Computed values

crystal  symmetry  case  theory  κL,c(300 K) from DFT (r2SCAN) + phonon BTE [W/(m K)]
Ag1 Cu1 Si1 Te4 Zn1  I4̄, no. 82  temperature: 300  r²SCAN  2.91
Cu2ZnSnTeSe3  P1  temperature: 300  r²SCAN  6.08
Ag1 In1 Mg2 S4  Pmn2₁, no. 31  temperature: 300  r2SCAN+rVV10  2.22
Ge2 Te3  C2/c, no. 15  temperature: 300, grain: 20  r2SCAN+rVV10  0.40